DFT results

[PBE] NiAgIn3 (#156), +0.5% biaxial strain in the (10-10) plane: density of electronic states g(E) within roughly 0.2 eV on either side of the Fermi level = 0.292 states/eV per atom, energy relative to the unstrained structure = 0.344 meV atom⁻¹, half-trace of the in-plane stress tensor (compression negative) = 0.538 GPa